Calculated properties

Calculations on a Ru dopant on a Mg site in tetragonal ordered Mg0.5Zn0.5Se (P-4m2) (ordered alloy, at the chemical-potential limit that minimizes the defect formation energy, μ_Ru = 0 eV and μ_Mg = -2.12 eV referenced to the elements) with r²SCAN+rVV10 with HSE06 band edges (remark: not checked against measurements) yield a formation energy with Fermi level at valence band top (charge +2) of 0.46 eV, a formation energy with Fermi level at valence band top (charge +1) of 1.21 eV, a formation energy with Fermi level at valence band top (charge 0) of 2.42 eV, a formation energy with Fermi level at valence band top (charge -1) of 4.72 eV and a formation energy with Fermi level in mid gap of 2.42 eV.